Task: estimate the the Bethe-Salpeter equation (on r2SCAN's bands) result for LiGeNbO5 in Pnma.
Answer: lowest singlet exciton binding energy from the Bethe–Salpeter equation 1.501 eV, exciton singlet–triplet splitting 275.2 meV and energy spacing from the lowest singlet exciton (S$_{1}$) to the first nondark one 145 meV

Task: estimate the the Bethe-Salpeter equation (on r2SCAN's bands) result for perovskite yttrium scandate (gap: G0W0).
Answer: lowest singlet exciton binding energy from the Bethe–Salpeter equation 0.755 eV, splitting between the lowest singlet and the lowest bright exciton 0.000 meV, energy spacing from the lowest singlet exciton (S$_{1}$) to the first nondark one 0.000 meV, total oscillator strength of the lowest bright exciton 1.35 per nm³, f$_{osc}$ (first bright exciton, optimal polarization) 4.1 per nm³ and exciton singlet–triplet splitting 55.8 meV

Q: What does the Bethe-Salpeter equation (on r2SCAN's bands) give for monoclinic Na$_{2}$HgS$_{2}$ in P2$_{1}$/c?
A: The lowest singlet exciton binding energy from the Bethe–Salpeter equation is 0.446 eV, the splitting between the lowest singlet and the lowest bright exciton is 271 meV, the energy spacing from the lowest singlet exciton (S$_{1}$) to the first nondark one is 85 meV, the total oscillator strength of the lowest bright exciton is 0.72 per nm³, the f$_{osc}$ (first bright exciton, optimal polarization) is 2.2 per nm³ and the exciton singlet–triplet splitting is 262.0 meV.

Q: What does the Bethe-Salpeter equation (on r2SCAN's bands) give for cubic lead titanium oxide?
A: The lowest singlet exciton binding energy from the Bethe–Salpeter equation is 0.081 eV, the exciton singlet–triplet splitting is 0.700 meV and the energy spacing from the lowest singlet exciton (S$_{1}$) to the first nondark one is 81 meV.

Task: estimate the the Bethe-Salpeter equation (on r2SCAN's bands) result for monoclinic RbScP$_{4}$O$_{12}$ in C2/c.
Answer: lowest singlet exciton binding energy from the Bethe–Salpeter equation 1.666 eV, splitting between the lowest singlet and the lowest bright exciton 424 meV, energy spacing from the lowest singlet exciton (S$_{1}$) to the first nondark one 0.000 meV, total oscillator strength of the lowest bright exciton 0.15 per nm³, f$_{osc}$ (first bright exciton, optimal polarization) 0.45 per nm³ and exciton singlet–triplet splitting 23.2 meV

Task: estimate the the Bethe-Salpeter equation (on r2SCAN's bands) result for xenotime-type scandium orthophosphate.
Answer: lowest singlet exciton binding energy from the Bethe–Salpeter equation 1.252 eV, exciton singlet–triplet splitting 16.8 meV, f$_{osc}$ (first bright exciton, optimal polarization) 2.47 per nm³, total oscillator strength of the lowest bright exciton 1.65 per nm³, energy spacing from the lowest singlet exciton (S$_{1}$) to the first nondark one 37 meV and splitting between the lowest singlet and the lowest bright exciton 60 meV

Q: What does the Bethe-Salpeter equation (on r2SCAN's bands) give for scheelite-type lead(II) tungstate in I4$_{1}$/a?
A: The lowest singlet exciton binding energy from the Bethe–Salpeter equation is 0.577 eV, the exciton singlet–triplet splitting is 139.6 meV, the f$_{osc}$ (first bright exciton, optimal polarization) is 8.0 per nm³, the total oscillator strength of the lowest bright exciton is 5.34 per nm³, the energy spacing from the lowest singlet exciton (S$_{1}$) to the first nondark one is 0.000 meV and the splitting between the lowest singlet and the lowest bright exciton is 0.000 meV.

Q: What does the Bethe-Salpeter equation (on r2SCAN's bands) give for rhombohedral Ho$_{3}$ScO$_{6}$ in R$\bar{3}$?
A: The lowest singlet exciton binding energy from the Bethe–Salpeter equation is 0.713 eV, the exciton singlet–triplet splitting is 81.5 meV, the f$_{osc}$ (first bright exciton, optimal polarization) is 1.4 per nm³, the total oscillator strength of the lowest bright exciton is 0.94 per nm³, the energy spacing from the lowest singlet exciton (S$_{1}$) to the first nondark one is 0.000 meV and the splitting between the lowest singlet and the lowest bright exciton is 45 meV.

Task: estimate the the Bethe-Salpeter equation (on r2SCAN's bands) result for barium hexagallate (BaGa$_{12}$O$_{19}$).
Answer: lowest singlet exciton binding energy from the Bethe–Salpeter equation 0.227 eV and energy spacing from the lowest singlet exciton (S$_{1}$) to the first nondark one 63 meV

Task: estimate the the Bethe-Salpeter equation (on r2SCAN's bands) result for rhombohedral Ca$_{4}$Al$_{2}$Si$_{2}$O$_{11}$ in R$\bar{3}$c.
Answer: lowest singlet exciton binding energy from the Bethe–Salpeter equation 0.510 eV, splitting between the lowest singlet and the lowest bright exciton 0.000 meV and energy spacing from the lowest singlet exciton (S$_{1}$) to the first nondark one 0.000 meV

Task: estimate the the Bethe-Salpeter equation (on r2SCAN's bands) result for BaGa2Sb2O7 in R32.
Answer: lowest singlet exciton binding energy from the Bethe–Salpeter equation 0.989 eV, splitting between the lowest singlet and the lowest bright exciton 0.000 meV, energy spacing from the lowest singlet exciton (S$_{1}$) to the first nondark one 0.000 meV, total oscillator strength of the lowest bright exciton 4.57 per nm³, f$_{osc}$ (first bright exciton, optimal polarization) 6.9 per nm³ and exciton singlet–triplet splitting 600.2 meV

Task: estimate the the Bethe-Salpeter equation (on r2SCAN's bands) result for monoclinic Li$_{3}$CuV$_{4}$O$_{12}$ in C2.
Answer: lowest singlet exciton binding energy from the Bethe–Salpeter equation 0.718 eV, exciton singlet–triplet splitting 145.8 meV, f$_{osc}$ (first bright exciton, optimal polarization) 2.31 per nm³, total oscillator strength of the lowest bright exciton 0.77 per nm³, energy spacing from the lowest singlet exciton (S$_{1}$) to the first nondark one 49 meV and splitting between the lowest singlet and the lowest bright exciton 159 meV

Task: estimate the the Bethe-Salpeter equation (on r2SCAN's bands) result for tetragonal CuAlGeS$_{4}$ in I$\bar{4}$ (gap: HSE06).
Answer: lowest singlet exciton binding energy from the Bethe–Salpeter equation 0.373 eV, splitting between the lowest singlet and the lowest bright exciton 116 meV, energy spacing from the lowest singlet exciton (S$_{1}$) to the first nondark one 45 meV, total oscillator strength of the lowest bright exciton 1.00 per nm³, f$_{osc}$ (first bright exciton, optimal polarization) 3.0 per nm³ and exciton singlet–triplet splitting 75.2 meV

Task: estimate the the Bethe-Salpeter equation (on r2SCAN's bands) result for orthorhombic SnSb$_{2}$O$_{5}$ in Pnma.
Answer: lowest singlet exciton binding energy from the Bethe–Salpeter equation 0.343 eV, exciton singlet–triplet splitting 189.2 meV and energy spacing from the lowest singlet exciton (S$_{1}$) to the first nondark one 343 meV

Q: What does the Bethe-Salpeter equation (on r2SCAN's bands) give for NaTeF5 in Pnma?
A: The lowest singlet exciton binding energy from the Bethe–Salpeter equation is 2.393 eV, the exciton singlet–triplet splitting is 1140.9 meV, the f$_{osc}$ (first bright exciton, optimal polarization) is 5.1 per nm³, the total oscillator strength of the lowest bright exciton is 1.72 per nm³, the energy spacing from the lowest singlet exciton (S$_{1}$) to the first nondark one is 0.000 meV and the splitting between the lowest singlet and the lowest bright exciton is 0.000 meV.

Task: estimate the the Bethe-Salpeter equation (on r2SCAN's bands) result for triclinic Ba$_{9}$Nb$_{2}$O(CN$_{2}$)N$_{8}$ in P$\bar{1}$.
Answer: lowest singlet exciton binding energy from the Bethe–Salpeter equation 0.389 eV, exciton singlet–triplet splitting 93.7 meV and energy spacing from the lowest singlet exciton (S$_{1}$) to the first nondark one 8 meV

Q: What does the Bethe-Salpeter equation (on r2SCAN's bands) give for MgO in Fm-3m?
A: The lowest singlet exciton binding energy from the Bethe–Salpeter equation is 0.516 eV, the exciton singlet–triplet splitting is 87.8 meV, the f$_{osc}$ (first bright exciton, optimal polarization) is 7.1 per nm³, the total oscillator strength of the lowest bright exciton is 7.13 per nm³, the energy spacing from the lowest singlet exciton (S$_{1}$) to the first nondark one is 0.000 meV and the splitting between the lowest singlet and the lowest bright exciton is 0.000 meV.
Experimentally, it has an exciton binding energy of 80 meV.

Task: estimate the the Bethe-Salpeter equation (on r2SCAN's bands) result for cation-ordered orthorhombic zinc titanium nitride.
Answer: lowest singlet exciton binding energy from the Bethe–Salpeter equation 0.338 eV, splitting between the lowest singlet and the lowest bright exciton 0.000 meV, energy spacing from the lowest singlet exciton (S$_{1}$) to the first nondark one 0.000 meV, total oscillator strength of the lowest bright exciton 1.77 per nm³, f$_{osc}$ (first bright exciton, optimal polarization) 5.3 per nm³ and exciton singlet–triplet splitting 29.2 meV

Task: estimate the the Bethe-Salpeter equation (on r2SCAN's bands) result for cubic Sr$_{2}$AlSbO$_{6}$ in Fm$\bar{3}$m.
Answer: lowest singlet exciton binding energy from the Bethe–Salpeter equation 0.325 eV, energy spacing from the lowest singlet exciton (S$_{1}$) to the first nondark one 325 meV and exciton singlet–triplet splitting 62.0 meV

Q: What does the Bethe-Salpeter equation (on r2SCAN's bands) give for orthorhombic thulium borate in Ama2?
A: The lowest singlet exciton binding energy from the Bethe–Salpeter equation is 1.434 eV, the exciton singlet–triplet splitting is 119.4 meV, the f$_{osc}$ (first bright exciton, optimal polarization) is 1.12 per nm³, the total oscillator strength of the lowest bright exciton is 0.37 per nm³, the energy spacing from the lowest singlet exciton (S$_{1}$) to the first nondark one is 268 meV and the splitting between the lowest singlet and the lowest bright exciton is 643 meV.

Task: estimate the the Bethe-Salpeter equation (on r2SCAN's bands) result for Zn4B6O13 in I-43m.
Answer: lowest singlet exciton binding energy from the Bethe–Salpeter equation 0.855 eV, exciton singlet–triplet splitting 301.3 meV, f$_{osc}$ (first bright exciton, optimal polarization) 3.19 per nm³, total oscillator strength of the lowest bright exciton 3.19 per nm³, energy spacing from the lowest singlet exciton (S$_{1}$) to the first nondark one 0.000 meV and splitting between the lowest singlet and the lowest bright exciton 0.000 meV

Task: estimate the the Bethe-Salpeter equation (on r2SCAN's bands) result for orthorhombic Ti$_{3}$GeO$_{8}$ in Immm.
Answer: lowest singlet exciton binding energy from the Bethe–Salpeter equation 0.273 eV, energy spacing from the lowest singlet exciton (S$_{1}$) to the first nondark one 184 meV and exciton singlet–triplet splitting 8.5 meV

Task: estimate the the Bethe-Salpeter equation (on r2SCAN's bands) result for monoclinic CsAsOF$_{4}$ in P2$_{1}$/c.
Answer: lowest singlet exciton binding energy from the Bethe–Salpeter equation 2.743 eV, exciton singlet–triplet splitting 300.3 meV, f$_{osc}$ (first bright exciton, optimal polarization) 0.3 per nm³, total oscillator strength of the lowest bright exciton 0.19 per nm³, energy spacing from the lowest singlet exciton (S$_{1}$) to the first nondark one 407 meV and splitting between the lowest singlet and the lowest bright exciton 724 meV

Task: estimate the the Bethe-Salpeter equation (on r2SCAN's bands) result for ThO2 in Fm-3m (gap: HSE06).
Answer: lowest singlet exciton binding energy from the Bethe–Salpeter equation 0.633 eV, splitting between the lowest singlet and the lowest bright exciton 184 meV, energy spacing from the lowest singlet exciton (S$_{1}$) to the first nondark one 184 meV, total oscillator strength of the lowest bright exciton 1.34 per nm³, f$_{osc}$ (first bright exciton, optimal polarization) 1.3 per nm³ and exciton singlet–triplet splitting 235.0 meV

Task: estimate the the Bethe-Salpeter equation (on r2SCAN's bands) result for rhombohedral SrAl$_{2}$Sb$_{2}$O$_{7}$ in R32.
Answer: lowest singlet exciton binding energy from the Bethe–Salpeter equation 0.942 eV, exciton singlet–triplet splitting 684.2 meV, f$_{osc}$ (first bright exciton, optimal polarization) 7.92 per nm³, total oscillator strength of the lowest bright exciton 5.28 per nm³, energy spacing from the lowest singlet exciton (S$_{1}$) to the first nondark one 0.000 meV and splitting between the lowest singlet and the lowest bright exciton 0.000 meV

Q: What does the Bethe-Salpeter equation (on r2SCAN's bands) give for monoclinic BaSnS$_{2}$ in P2$_{1}$/c?
A: The lowest singlet exciton binding energy from the Bethe–Salpeter equation is 0.163 eV, the exciton singlet–triplet splitting is 70.2 meV, the energy spacing from the lowest singlet exciton (S$_{1}$) to the first nondark one is 79 meV and the splitting between the lowest singlet and the lowest bright exciton is 79 meV.

Task: estimate the the Bethe-Salpeter equation (on r2SCAN's bands) result for tetragonal Ba$_{2}$OTe in P4/nmm.
Answer: lowest singlet exciton binding energy from the Bethe–Salpeter equation 0.222 eV, energy spacing from the lowest singlet exciton (S$_{1}$) to the first nondark one 222 meV and exciton singlet–triplet splitting 0.400 meV

Task: estimate the the Bethe-Salpeter equation (on r2SCAN's bands) result for triclinic AuSeO$_{3}$ in P$\bar{1}$.
Answer: lowest singlet exciton binding energy from the Bethe–Salpeter equation 0.750 eV, exciton singlet–triplet splitting 272.2 meV, f$_{osc}$ (first bright exciton, optimal polarization) 0.4 per nm³, total oscillator strength of the lowest bright exciton 0.13 per nm³, energy spacing from the lowest singlet exciton (S$_{1}$) to the first nondark one 159 meV and splitting between the lowest singlet and the lowest bright exciton 291 meV

Q: What does the Bethe-Salpeter equation (on r2SCAN's bands) give for Hf3SiO8 in I-42m (gap: G0W0)?
A: The lowest singlet exciton binding energy from the Bethe–Salpeter equation is 0.961 eV, the splitting between the lowest singlet and the lowest bright exciton is 413 meV, the energy spacing from the lowest singlet exciton (S$_{1}$) to the first nondark one is 305 meV and the exciton singlet–triplet splitting is 41.0 meV.

Task: estimate the the Bethe-Salpeter equation (on r2SCAN's bands) result for cubic K$_{4}$MgCl$_{6}$ in Im$\bar{3}$m.
Answer: lowest singlet exciton binding energy from the Bethe–Salpeter equation 1.159 eV, exciton singlet–triplet splitting 112.2 meV, f$_{osc}$ (first bright exciton, optimal polarization) 6.1 per nm³, total oscillator strength of the lowest bright exciton 6.11 per nm³, energy spacing from the lowest singlet exciton (S$_{1}$) to the first nondark one 0.000 meV and splitting between the lowest singlet and the lowest bright exciton 0.000 meV

Task: estimate the the Bethe-Salpeter equation (on r2SCAN's bands) result for orthorhombic SrO$_{3}$ in Aea2.
Answer: lowest singlet exciton binding energy from the Bethe–Salpeter equation 2.073 eV, exciton singlet–triplet splitting 1015.3 meV, f$_{osc}$ (first bright exciton, optimal polarization) 0.5 per nm³, total oscillator strength of the lowest bright exciton 0.16 per nm³, energy spacing from the lowest singlet exciton (S$_{1}$) to the first nondark one 6 meV and splitting between the lowest singlet and the lowest bright exciton 1649 meV

Task: estimate the the Bethe-Salpeter equation (on r2SCAN's bands) result for olivine-type Mg$_{2}$GeS$_{4}$.
Answer: lowest singlet exciton binding energy from the Bethe–Salpeter equation 0.412 eV, exciton singlet–triplet splitting 182.8 meV and energy spacing from the lowest singlet exciton (S$_{1}$) to the first nondark one 205 meV